| Crystal | Case | Theory | Remark | Shortest bond from adsorbate H to surface Pt [Å] |
|---|---|---|---|---|
| SiH2Cl2 adsorbed on Pt(111), with a quarter layer of O in fcc hollows (2×2) | coverage 0.94 per nm², intact | rev-vdW-DF2 | at best metastable, as a reacted form is lower in r2SCAN+rVV10 | 1.83 |